DFT results

Within r²SCAN, VMnP [Pnma, No. 62] is found to have a bulk elastic modulus of 180 GPa.
Within r²SCAN, LaAgO2 [P6_3/mmc, No. 194] is found to have a K/G of 4.30, a longitudinal sound velocity of 4.67 km/s, a transverse speed of sound of 1.97 km/s, an average acoustic velocity of 2.22 km/s, a θD of 246 K and a minimum lattice thermal conductivity κ_min of 0.66 W/m-K.
NaLuBeSe3 [Cmcm] was studied in r2SCAN + spin-orbit coupling, where its magnitude of the valence-band spin splitting equals 0.00 meV, its k-linear spin-splitting coefficient of the valence band equals 0.00 eV Å, its conduction-band spin splitting equals 0.00 meV and its SOC-induced spin-splitting parameter α (conduction band) equals 0.00 eV Å.
C4H6ClN3O4 [P2_1/c, No. 14] was studied in r2SCAN+rVV10, where its ⟨V_Bader⟩(C) equals 8.5 Å3, its ⟨V_Bader⟩(H) equals 3.9 Å3, its ⟨V_Bader⟩(O) equals 16.5 Å3, its ⟨V_Bader⟩(N) equals 14.7 Å3 and its ⟨V_Bader⟩(Cl) equals 5.4 Å3.
GdI2Br [C2/m, No. 12] was studied in r2SCAN+rVV10 shifted to the HSE06 gap, where its n(589 nm) at 43° from c equals 1.98, its refractive index for 589 nm light polarised parallel to the b-axis equals 2.02 and its n (λ = 589 nm, E at 23° to a) equals 2.06.
Within r2SCAN+rVV10 shifted to the HSE06 gap, RbNaTlBi [R3m] is found to have a refractive index in the long-wavelength limit of 3.54, an optical permittivity ε_opt of 12.5, a n at 589 nm of 4.05, a long-wavelength Δn of 0.559, a birefringence at 589 nm of 0.950 and an absorption threshold for vertical transitions at α = 1 μm⁻¹ of 1.11 eV.
Within r2SCAN+rVV10, La2Co [C2/m, No. 12] is found to have an unscreened Drude plasma energy of 2.90 eV, a smallest principal value of unscreened ħω_p of 1.84 eV, a first (lowest) plasmon energy of 10.73 eV, a solar absorptivity of the opaque material of 40 %, a T_lum (film thickness 10 nm) of 18 % and a hyperbolic spectral bandwidth Δ(ħω) of 0.00 eV.
ScMg5Cu6 [Cmmm, No. 65] was studied in r²SCAN, where its Re εr at 633 nm wavelength equals -18 and its absorptive part ε2 of the complex permittivity for 633 nm light equals 16.
Within r²SCAN, MgPt2Zn2 [C2/m, No. 12] is found to have a shortest Zn–Zn bond length of 2.53 Å, a distance between the nearest platinum and zinc atoms of 2.63 Å and a distance between the nearest magnesium and platinum atoms of 2.67 Å.
Within r2SCAN+rVV10, AgI2Br [P21/c] is found to have an average Bader charge of Ag of 0.44 e, an average Bader charge of I of 0.00 e and an average Bader charge of Br of -0.44 e.
BaZnOTe [P6_3mc, No. 186] was studied in r2SCAN+rVV10, where its Te 5s electron count per atom (filled states) equals 1.9, its occupied Te 5s band center relative to the valence band maximum equals -10.55 eV, its Te 5p electron count per atom (filled states) equals 5.2 and its occupied Te 5p band center relative to the valence band maximum equals -1.92 eV.
Gd4NCl5 [C2/m, No. 12] was studied in r²SCAN, where its net magnetic moment μ equals 0.00 μ_B/atom.
ordered In0.5Al0.5N [I-42d, No. 122] was studied in r2SCAN shifted to the HSE06 gap, where its refractive index in the long-wavelength limit equals 2.28, its optical permittivity ε_opt equals 5.19, its n at 589 nm equals 2.40, its long-wavelength Δn equals 0.046, its birefringence at 589 nm equals 0.041 and its absorption threshold for vertical transitions at α = 1 μm⁻¹ equals 2.61 eV.
Within r²SCAN, Ca2MgIr2In3 [Cm, No. 8] is found to have an interband imaginary permittivity ε″ at 3 eV of 12 and an interband imaginary permittivity ε″ at 5 eV of 4.8.
In the lab, La2S3 (phase not stated) shows a band gap of 2.91 eV. In the lab, La2S3 (γ, Th3P4-defect structure, I-43d) shows an optical gap of 2.8 eV. La2S3 [Pnma, No. 62] was studied in HSE06, where its computed minimum direct energy gap equals 1.53 eV and its computed fundamental gap including spin–orbit effects equals 1.52 eV.
Within r²SCAN, CaReO4 [Pbcn, No. 60] is found to have a Re local moment of 0.39 μB.
CaLaMg2Sn2 [P-3m1] was studied in r²SCAN, where its unscreened Drude plasma energy equals 3.25 eV, its smallest principal value of unscreened ħω_p equals 1.45 eV, its first (lowest) plasmon energy equals 12.21 eV, its solar absorptivity of the opaque material equals 50 %, its T_lum (film thickness 10 nm) equals 26 % and its hyperbolic spectral bandwidth Δ(ħω) equals 0.21 eV.
CaHfCl6 [P-31c, No. 163] was studied in r2SCAN+rVV10, where its computed minimum direct energy gap equals 4.74 eV and its computed fundamental gap including spin–orbit effects equals 4.55 eV.
Within r2SCAN+U, Li2FeIn(P2O7)2 [P1, No. 1] is found to have a distance between the nearest phosphorus and oxygen atoms of 1.51 Å, a distance between the nearest lithium and oxygen atoms of 1.94 Å, a distance between the nearest iron and oxygen atoms of 1.95 Å and a distance between the nearest indium and oxygen atoms of 2.11 Å.
Within r²SCAN, MgPt5Sb [P4/mmm, No. 123] is found to have a density of electronic states at εF of 0.43 per eV per atom.
Sc3Pd3Ge2Si [P-62m, No. 189] was studied in r²SCAN, where its reflection dip wavelength λ_dip equals 480 nm and its reflectivity at the dip wavelength equals 39 %.
Zr2TiPd4Sb4 [I-42m] was studied in HSE06, where its computed minimum direct energy gap equals 1.16 eV, its computed fundamental gap including spin–orbit effects equals 0.78 eV and its computed direct band gap with SOC equals 1.12 eV.
K4NiO4 [P4_2/nmc, No. 137] was studied in r2SCAN+U shifted to the HSE06 gap, where its RI at 589 nm (polarization ⊥ c) equals 2.13 and its real part of the refractive index for E ∥ c at 589 nm equals 2.88.
Within r2SCAN+rVV10, Sr3Pd2Sb3 [Cmcm, No. 63] is found to have a ⟨V_Bader⟩(Sr) of 19.9 Å3, a ⟨V_Bader⟩(Pd) of 25.5 Å3 and a ⟨V_Bader⟩(Sb) of 34.3 Å3.